First-principles data

Crystal, Symmetry, System, Theory, Average electron effective mass [mₑ]
Sn2MoWO10, Pm, -, PBEsol, 1.61
SnGe2Si21, No. 35, -, GLLB-SC, 0.21
CsRbLi4I6, No. 12, -, PBEsol, 0.31
MgZn4CdO6, C2, -, PBE, 0.14
Sb2SeTe2, No. 160, "atomically thin sheet, 1L", PBE+D3(BJ), 0.11
Zn3CdS3Se, Cm, -, optB88-vdW, 0.13
HfZrGe2O8, No. 89, -, PBEsol, 1.08
NaAg3Ge2S6, No. 1, -, r2SCAN, 0.24